Simulation summary

* ScPdGa (Pnma), (201) surface: r2SCAN electron work function 3.70 eV
* cubic double perovskite barium zinc tungstate: r2SCAN bulk modulus 142 GPa
* wollastonite-type calcium metagermanate, substitutional cobalt on the germanium site: r2SCAN, against HSE06's band edges depth of the donor charge transition level from the CBM 4.39 eV, acceptor ionization energy 2.69 eV, depth of the defect's deepest level from the nearer band edge 2.69 eV
* BaAg3Te3 (P63/m): r2SCAN+rVV10 formation energy from the elements -0.57 eV/atom